Simulation summary

- Sc2Ir5ZnB2 (P4/mbm): r2SCAN meta-GGA ε2^inter(0.5 eV) 28, ε2^inter(0.75 eV) 11, ε2^inter(1 eV) 16, ε2^inter(1.25 eV) 19, ε2^inter(1.5 eV) 21, ε2^inter(2 eV) 22
- ZrTi2Se6 (C2/m): r2SCAN+rVV10 ε2^inter(3 eV) 5.0, ε2^inter(5 eV) 8.0
- YAl (Pbcm): r2SCAN meta-GGA ε2^inter(3 eV) 12, ε2^inter(5 eV) 7.8
- Ta2NbPt (P42/mmc): r2SCAN meta-GGA ε2^inter(3 eV) 16, ε2^inter(5 eV) 10
- ZrNiRhCu (Pmmm): r2SCAN meta-GGA ε2^inter(3 eV) 25, ε2^inter(5 eV) 8.5
- Zr3Mn (P4/mmm): r2SCAN meta-GGA ε2^inter(0.5 eV) 83, ε2^inter(0.75 eV) 55, ε2^inter(1 eV) 53, ε2^inter(1.25 eV) 42, ε2^inter(1.5 eV) 30, ε2^inter(2 eV) 17
- LaPdAsO (P4/nmm): r2SCAN meta-GGA ε2^inter(0.5 eV) 13, ε2^inter(0.75 eV) 5.8, ε2^inter(1 eV) 2.9, ε2^inter(1.25 eV) 1.8, ε2^inter(1.5 eV) 1.0, ε2^inter(2 eV) 0.69
- alpha-PdBi2: r2SCAN meta-GGA ε2^inter(3 eV) 14, ε2^inter(5 eV) 5.8